Calculated properties

H at the Σ5 symmetric tilt grain boundary with [001] tilt axis and (210) GB plane in bcc Mo, one solute atom per 0.89 nm²; RPBE (remark: the same calculation in r2SCAN missed its lab check); solute binding energy at the most stable site relative to an interstitial site in bulk Mo, negative if bound: -0.83 eV